DFT results

crystal; symmetry; system; method; remark; result
TaSiAs; P4/nmm; Zr substituting for Ta, 25% Zr; GGA-PBE; -; density of states N(E) averaged over approximately E_F ± 0.4 eV 0.259 states/eV per atom
trigonal AsCrInO6; No. 149; -; r2SCAN meta-GGA; -; "density of states N(E) averaged over approximately E_F ± 0.4 eV 0.304 states/eV per atom; spin polarization around the Fermi energy 99.72 %; largest on-site spin moment 2.386 Bohr magnetons"
tetragonal CoNiSi2(110) surface; No. 123; 9.8-Å-thick slab; GGA-PBEsol; -; density of states N(E) averaged over approximately E_F ± 0.2 eV 0.570 states/eV per atom
orthorhombic Hf3N2O3; No. 63; niobium on the hafnium site (Nb_Hf) (next to 2 N and 4 O), site fraction 1/12; revPBE; -; "total magnetic moment per cell 1 Bohr magnetons; largest on-site spin moment 0.700 Bohr magnetons"
monoclinic GeSiZr2(010) surface; No. 11; 3.9-Å-thick slab; DFT-LDA; -; density of states N(E) averaged over approximately E_F ± 0.2 eV 0.738 states/eV per atom
spinel Cr2CuSe4; -; neutral nitrogen interstitial (N_i), 28-atom supercell; r2SCAN meta-GGA; -; "density of states N(E) averaged over approximately E_F ± 0.4 eV 0.264 states/eV per atom; spin polarization around the Fermi energy 53.79 %; total magnetic moment per cell 19.53 Bohr magnetons; largest on-site spin moment 2.730 Bohr magnetons"
tetragonal As2CsFe2; No. 139; silicon on the arsenic site (Si_As), site fraction 1/10; GGA-PBEsol; doubtful; ΔV/V (per-atom volumes) 0.358 %
rock-salt PbSe; Fm-3m; (001) surface, 9.3 Å film; GGA-PBE; -; valence band maximum below the vacuum level 4.59 eV
marcasite lithium superoxide(001) surface; No. 58; 5.3-Å-thick slab; GGA-PBEsol; -; valence band maximum below the vacuum level 4.62 eV
cubic palladium ditelluride(001) surface; No. 205; 6.8-Å-thick slab; GGA-PBE; -; surface energy per unit area 0.18 J m⁻²
GeHfSi3Ti; -; (100) slab, film thickness ~9 Å, plane indexed on the ordered lattice, Pd replacing the outermost Ge atoms; DFT-LDA; -; vacuum work function 4.33 eV
triclinic lithium orthosilicate; No. 2; -; r2SCAN meta-GGA; -; "computed width of the largest electronic gap close to E_F 5.431 eV; computed ε(lowest unoccupied) − ε(highest occupied) 5.431 eV"
monoclinic Ge3S2Se2Sn; No. 6; -; optB88-vdW; -; electron band mass 0.34 m0
MnP-type ZrTe; Pnma; -; GGA-PBE; -; heat of formation -0.88 eV atom⁻¹
rhombohedral GaInSe2; No. 160; -; HSE06 hybrid DFT; -; computed min. direct gap 0.977 eV
FeCoNi; P3m1; -; r2SCAN meta-GGA; -; "density of states N(E) averaged over approximately E_F ± 0.4 eV 0.921 states/eV per atom; spin polarization around the Fermi energy -70.94 %; largest on-site spin moment 2.884 Bohr magnetons"